Simulation summary

Task: estimate the PBE result for Al3Sc with 1% Ti substituted for Sc.
Answer: anti-phase boundary (APB) energy on the cross-slip plane 355 mJ/m², solute-induced lattice strain Δa/a -0.133 % and ΔE for site exchange 2.76 eV